Computed values

| Formula | Space group | Case | Functional | Remark | Result |
|---|---|---|---|---|---|
| amorphous Ga2O3 | - | O atom (neighbours Ga at 1.82 Å (which has 4 O), Ga at 1.90 Å (5 O), Ga at 1.97 Å (5 O)), defect-free, quenched sample 3, 1 eV broadening, energy scale calibrated to ZnO's measured peak | r²SCAN with a full core hole | not checked against measurements; a learned potential made the glass | O K-edge absorption cross section at the 1st of 3 peaks 1.05 Mb; peak absorption cross section at the oxygen K edge (2nd peak out of 3) 0.90 Mb; O K-edge NEXAFS cross section at the 3rd of 3 maxima 0.82 Mb |
| GeAsSe | Pnna | Co interstitial (Co_i) | DD-RSH-CAM | this charge state isn't settled | minimum Co–Se interatomic distance in charge state +2 2.50 Å; minimum Co–As interatomic distance in charge state +1 2.45 Å; minimum Co–Ge interatomic distance in charge state -1 2.37 Å |
| amorphous In-Ga-Zn oxide (In:Ga:Zn = 5:1:3) | - | O atom (bonded to 2 In and 1 Zn; 3.20 Å from the defect) at an O vacancy (charge +2; the missing O was bonded to 4 In; nearest metals In at 2.2 Å, In at 2.4 Å, In at 2.4 Å, In at 2.4 Å and Zn at 3.6 Å) | HSE06 on r²SCAN geometries | such values missed their lab check; a learned potential made the glass | ¹⁷O quadrupole coupling C_Q (eQV_zz/h) 4.38 MHz |
| reaction N2* → 2 N* on Si-terminated C49-TiSi2(021) (axes a < c < b) | - | - | r²SCAN+rVV10//rev-vdW-DF2 | the same calculation in rev-vdW-DF2 missed its lab check | activation energy from the adsorbed reactant 0.12 eV; transition-state energy relative to the gas-phase reactant -0.24 eV |